First-principles data

r2SCAN+DMFT at 600 K with a fixed double counting, paramagnetic predicts that Mn1 Ru3 (space group #194) has a DMFT bandgap E_g in the PM phase of 0.0 eV, a m*/m_band (DMFT) of 1.50, a DMFT Sommerfeld coefficient per mole of formula units of 13.7 mJ/(mol K²), a largest single-axis instantaneous local moment from dynamical mean-field theory of 2.31 μB and a largest long-time local moment (z component, paramagnetic DMFT) of 0.70 μB.